Computed values

Ni$_{3}$Co$_{6}$MoTi$_{2}$ (space group R3m, No. 160) by DFT-LDA -> density of states within about 0.4 eV of the Fermi level 0.999 states/eV per atom
PtNiTa (space group Pmmn, No. 59) by r²SCAN -> density of states within about 0.4 eV of the Fermi level 0.617 states/eV per atom
Y$_{5}$Ge$_{3}$ (space group Fmmm, No. 69) by r²SCAN -> density of states within about 0.4 eV of the Fermi level 0.881 states/eV per atom
PdWNb$_{6}$ (space group I4/mmm, No. 139), niobium-site titanium (Ti$_\text{Nb}$) (next to 12 Nb, 1 Pd and 1 W), site fraction 1/24 by r²SCAN -> density of states within about 0.4 eV of the Fermi level 0.812 states/eV per atom
NbCrMo (space group Imma) by GGA-PBEsol -> density of states within about 0.4 eV of the Fermi level 1.141 states/eV per atom, highest zone-centre vibration of the computed cell 388.5 cm⁻¹, energy of mixing from NbCr2 and NbMo2 in the Fd-3m structure 27.54 meV/atom
Bi$_{2}$RuSc$_{3}$Y$_{3}$ (space group P31m, No. 157), bismuth-site lead (Pb$_\text{Bi}$), site fraction 1/6 by r2SCAN+SOC (remark: doubtful: the average over energy may be far from the value at the Fermi level itself, and can even change the other way) -> density of states within about 0.4 eV of the Fermi level 0.855 states/eV per atom
MoNbTi$_{6}$C$_{4}$ (space group R3m, No. 160), neutral missing titanium atom (V$_\text{Ti}$) (site 1 of 2), 24-atom supercell by r²SCAN -> density of states within about 0.4 eV of the Fermi level 0.602 states/eV per atom
Ga$_{2}$ZnCuRh$_{4}$ (space group P4/mmm, No. 123) by GGA-PBEsol -> density of states within about 0.4 eV of the Fermi level 0.645 states/eV per atom
Co$_{7}$Ir (space group Fm$\bar{3}$m, No. 225), neutral missing cobalt atom (V$_\text{Co}$) (next to 10 Co and 2 Ir), 32-atom supercell by r²SCAN -> density of states within about 0.4 eV of the Fermi level 0.775 states/eV per atom, spin polarisation near the Fermi level -63.96 %, net spin moment of the cell 55.22 μB, largest spin moment on one atom 2.028 μB
AuCo$_{4}$Zr (space group F$\bar{4}$3m, No. 216), neutral antisite cobalt on the gold sublattice (Co$_\text{Au}$), 24-atom supercell by HSE -> density of states within about 0.4 eV of the Fermi level 0.440 states/eV per atom, spin polarisation near the Fermi level -32.79 %, net spin moment of the cell 30.2 μB, largest spin moment on one atom 2.074 μB
RuTi$_{3}$Zr$_{2}$N$_{6}$ (space group C2/m, No. 12), nitrogen-site carbon (C$_\text{N}$) (site 1 of 2), C doping level: 16.7% by SCAN -> density of states within about 0.4 eV of the Fermi level 0.512 states/eV per atom
Ti (space group P6/mmm) by HISS -> density of states within about 0.4 eV of the Fermi level 0.540 states/eV per atom
CuURbS$_{3}$ (space group Cmcm, No. 63), sulfur-site chlorine (Cl$_\text{S}$) (5-fold site), site fraction 1/18 by BEEF-vdW -> density of states within about 0.4 eV of the Fermi level 0.656 states/eV per atom, spin polarisation near the Fermi level 99.54 %, net spin moment of the cell 13 μB, largest spin moment on one atom 2.283 μB
SnIn$_{3}$AuSb (space group Pmm2, No. 25) by HISS -> density of states within about 0.4 eV of the Fermi level 0.418 states/eV per atom
Ir$_{3}$Ca$_{5}$O$_{12}$ (space group P$\bar{6}$2m, No. 189), iridium-site sodium (Na$_\text{Ir}$), site fraction 1/6 by GGA-PBEsol -> density of states within about 0.4 eV of the Fermi level 0.572 states/eV per atom
Hf$_{2}$Ge (space group I4/mcm, No. 140) by SOGGA11 -> density of states within about 0.4 eV of the Fermi level 0.431 states/eV per atom
Ru3Cu8 (space group C2/m) by HISS -> density of states within about 0.4 eV of the Fermi level 0.436 states/eV per atom
Pb$_{2}$Ag$_{5}$O$_{6}$ (space group P$\bar{3}$1m, No. 162) by revTPSS -> density of states within about 0.4 eV of the Fermi level 0.109 states/eV per atom
ordered SrTa$_{0.5}$Nb$_{0.5}$O$_{3}$ (space group P4/mmm, No. 123), neutral antisite niobium on the tantalum sublattice (Nb$_\text{Ta}$), 40-atom supercell by HSE -> density of states within about 0.4 eV of the Fermi level 0.214 states/eV per atom
ZnCo$_{2}$Y$_{2}$ (space group P4/mbm, No. 127), zinc-site aluminum (Al$_\text{Zn}$), site fraction 1/6 by HISS (remark: doubtful: it relaxed to a cell whose proportions differ from the given one's by over 8%) -> density of states within about 0.4 eV of the Fermi level 0.367 states/eV per atom, spin polarisation near the Fermi level 10.12 %, net spin moment of the cell 10.18 μB, largest spin moment on one atom 1.781 μB
Rh$_{2}$Mo (space group P2$_{1}$/m, No. 11) by GGA-PBEsol -> density of states within about 0.4 eV of the Fermi level 0.775 states/eV per atom
Al$_{6}$VTa (space group P4/mmm, No. 123) by WC -> density of states within about 0.4 eV of the Fermi level 0.245 states/eV per atom
CaPt3B (space group P-6m2), neutral H interstitial, 30-atom cell by HSE -> density of states within about 0.4 eV of the Fermi level 0.168 states/eV per atom
Fe$_{3}$RuSr$_{4}$O$_{12}$ (space group P4/mmm, No. 123), neutral missing oxygen atom (V$_\text{O}$) (site 4 of 4), 40-atom supercell by r²SCAN -> density of states within about 0.4 eV of the Fermi level 0.229 states/eV per atom, spin polarisation near the Fermi level -34.74 %, largest spin moment on one atom 3.680 μB
CoTa$_{2}$ (space group I4/mcm, No. 140), cobalt-site tin (Sn$_\text{Co}$), site fraction 1/8 by GGA-PBEsol -> density of states within about 0.4 eV of the Fermi level 0.946 states/eV per atom
Cu$_{2}$C$_{3}$S$_{3}$ (space group P$\bar{1}$, No. 2), sulfur-site magnesium (Mg$_\text{S}$) (site 1 of 3), site fraction 1/12 by r2SCAN+SOC -> density of states within about 0.4 eV of the Fermi level 0.149 states/eV per atom
ZnCu$_{14}$Ge (space group Amm2, No. 38), neutral missing copper atom (V$_\text{Cu}$) (site 4 of 7), 48-atom supercell by GGA-PBEsol -> density of states within about 0.4 eV of the Fermi level 0.310 states/eV per atom
ZnTi$_{2}$N (space group P6$_{3}$/mmc, No. 194), titanium-site gold (Au$_\text{Ti}$), site fraction 1/16 by r²SCAN -> density of states within about 0.4 eV of the Fermi level 0.489 states/eV per atom
InCuAg$_{4}$ (space group P4/mmm, No. 123), neutral missing copper atom (V$_\text{Cu}$), 24-atom supercell by GGA-PBEsol -> density of states within about 0.4 eV of the Fermi level 0.310 states/eV per atom
Mg3Zn8Al (space group R3m) by SCAN+rVV10 (remark: doubtful) -> density of states within about 0.4 eV of the Fermi level 0.252 states/eV per atom
GaPt$_{5}$As (space group P4/mmm, No. 123) by BEEF-vdW -> density of states within about 0.4 eV of the Fermi level 0.232 states/eV per atom
PuO$_{2}$ (space group Fm$\bar{3}$m, No. 225), oxygen-site chlorine (Cl$_\text{O}$), site fraction 1/16 by r²SCAN (remark: doubtful) -> density of states within about 0.4 eV of the Fermi level 0.630 states/eV per atom, spin polarisation near the Fermi level 100 %